Calculated properties

a 6-atom Cu cluster on monolayer 1T-SnS2 was studied in r²SCAN+rVV10 (remark: this method missed its lab check; reactions weren't searched for, so a lower one may exist), where its relative energy of the surface-bond-cleaving geometry versus the lowest-lying intact geometry equals -3.68 eV.
a 5-layer stack of BN in Ab Bc Ab Bc Ca stacking (sites lettered from the bottom, anions in capitals) was studied in optB86b-vdW (remark: not checked against measurements), where its van der Waals gap between the facing atomic planes of layers 1 and 2 from the bottom equals 3.258 Å, its van der Waals gap between the facing atomic planes of layers 2 and 3 from the bottom equals 3.247 Å, its van der Waals gap between the facing atomic planes of layers 3 and 4 from the bottom equals 3.247 Å and its van der Waals gap between the facing atomic planes of layers 4 and 5 from the bottom equals 3.258 Å.
Within r²SCAN+rVV10, wurtzite AlN co-doped with Mg (25% of cation sites) and Ta (12.5% of cation sites) ((0001) film at -1% biaxial strain, one quasi-random Al30Mg12Ta6N48 cell) (remark: this method missed its lab check) is found to have an ε$_{xx}$^∞ (x ⊥ c) of 4.74 and an ε$_∞$,∥ of 5.09.
gaseous TaFCl2 (name: dichlorofluorotantalum) was studied in ωB97X-D3(BJ) (remark: a ground state's spin is unsure), where its Hirshfeld charge on Ta equals 0.45 e, its Hirshfeld charge on F equals -0.19 e and its net charge on each Cl atom from Hirshfeld population analysis equals -0.13 e.
Nb in Im-3m (in shear on (123) along [-1-11], other stresses relaxed) was studied in RPBE, where its Cauchy shear stress at 1.4% shear strain equals 0.39 GPa, its Cauchy shear stress at 3.5% shear strain equals 0.73 GPa, its Cauchy shear stress at 7% shear strain equals 1.93 GPa, its Cauchy shear stress at 10.5% shear strain equals 3.45 GPa, its Cauchy shear stress at 14% shear strain equals 4.80 GPa and its Cauchy shear stress at 17.5% shear strain equals 5.73 GPa.
W substituting for Al at the Σ5 (310)[001] symmetric tilt grain boundary in L12 Al3Sc (one solute atom per 1.06 nm²) was studied in r2SCAN meta-GGA (remark: not checked against measurements), where its Rice-Wang strengthening energy per solute atom (positive = strengthening, negative = embrittling), solute in its most stable site on either fracture surface equals 0.92 eV, its change in ideal work of separation per area, solute in its most stable free-surface site on either side equals 0.14 J m⁻² and its fracture-surface segregation energy, lowest over the sites of both surfaces, relative to substitutional solute in bulk Al$_3$Sc (negative = attractive) equals -0.58 eV.
Within ωB97M(2)//PBE0-D3(BJ), the gas-phase reaction SiF3CH3 → CH3 + SiF3 is found to have a ΔH$_{rxn}$ at 298 K of 431.2 kJ/mol.
Within HSE06 ΔSCF on r²SCAN+rVV10 geometries, a Si atom (in a molecule with no bond to the surface; bonded to 2 H and 2 N) of intact adsorbed SiH2(NEt2)2 on SiO$_2$ (amorphous, Si-CH$_3$ coverage 4.1 nm⁻²) (coverage 0.69 per nm²) (remark: not checked against measurements; one small patch, and a learned potential made the glass) is found to have a core-level Si 2p3/2 binding-energy shift (relative to Si bonded to 2 H and 2 N in gaseous SiH2(NEt2)2) of -0.77 eV.